DFT results

The Ba_{Hf}–Sn_{Hf} center in monoclinic HfO2 (P21/c, #14) (charge -1, spin 1/2, about C1 symmetry, nucleus: Sn with 6 O at 1.99 to 2.15 Å, part of the defect, 2.91 Å from the atom with the most spin) was studied in HSE06, where its Voronoi spin population of the atom equals -0.004 electrons, its l = 0 projected spin population in the atom's PAW sphere equals -0.003 electrons, its p-orbital spin population in the atom's PAW sphere equals -0.004 electrons and its f-orbital spin population in the atom's PAW sphere equals 0.001 electrons.